Computed values

Fe7Ni3 (C2/m), (100) surface, 6.3 Å film
functional: PBEsol
magnetic moment: 2.05 μB/atom

tetragonal NiBiO4 (I41md, no. 109), (110)-oriented surface, 7.1 Å thin film
functional: PBEsol
magnetic moment: 0.06 μB/atom

tetragonal Mo2IrNiGe2 (P-4m2, no. 115), (001)-oriented surface, 18.9 Å thin film
functional: r2SCAN+rVV10
magnetic moment: 0.27 μB/atom

cubic MnCu2Ga (Fm-3m, no. 225), (110)-oriented surface, 6.2 Å thin film
functional: PBEsol
magnetic moment: 0.96 μB/atom

cubic MnNiSn (F-43m, no. 216), (110)-oriented surface, 6.1 Å thin film
functional: r2SCAN
magnetic moment: 1.49 μB/atom

tetragonal La2Cr2CSi2 (I4/mmm, no. 139), (100)-oriented surface, 4.0 Å thin film
functional: PBEsol
magnetic moment: 0.11 μB/atom

hexagonal Nb2FeGa3 (P63/mmc, no. 194), (10-10)-oriented surface, 13.1 Å thin film
functional: SOGGA
magnetic moment: 0.09 μB/atom

CoNi2Al2, (10-11)-oriented film, around 9 Å in thickness, indices relative to the ordered structure's axes, outermost Al exchanged for In
functional: r2SCAN
magnetic moment: 0.38 μB/atom

orthorhombic FeCo3Ge (Cmcm, no. 63), (110)-oriented surface, 7.6 Å thin film
functional: r2SCAN
magnetic moment: 1.65 μB/atom

monoclinic Ag2Cr2SiS6 (C2/m, no. 12)
functional: PBEsol
remark: not the ground state
magnetic moment: 0.55 μB/atom

LuFe4Ge2, (100) film, about 10 Å thick, with Si for the outermost Ge
functional: PBEsol
magnetic moment: 0.64 μB/atom

monoclinic LiLa2ReO6 (P21/c, no. 14), (010)-oriented surface, 5.7 Å thin film
functional: PBEsol
magnetic moment: 0.00 μB/atom